{"compound": "Mo(NH2)Cl4 adsorbate on the mixed molybdenum/nitrogen termination of beta-Mo2N(001)", "method": "rev-vdW-DF2", "shortest bond from adsorbate Mo to surface Mo [angstrom]": 2.91, "d_min(Cl–Mo), adsorbate Cl to surface Mo [angstrom]": 2.42, "d_min(N–Mo), adsorbate N to surface Mo [angstrom]": 2.12, "maximum Mo-Cl bond length within the adsorbate [angstrom]": 2.48, "Mo–N bond distance in the adsorbate [angstrom]": 2.10, "N–H bond distance in the adsorbate [angstrom]": 1.03}
{"compound": "Mo(110) with adsorbed MoH(CO)", "method": "rev-vdW-DF2", "shortest bond from adsorbate Mo to surface Mo [angstrom]": 2.38, "d_min(C–Mo), adsorbate C to surface Mo [angstrom]": 2.06, "d_min(H–Mo), adsorbate H to surface Mo [angstrom]": 1.97, "Mo–C bond distance in the adsorbate [angstrom]": 2.31, "Mo–O bond distance in the adsorbate [angstrom]": 2.10, "C–O bond distance in the adsorbate [angstrom]": 1.28}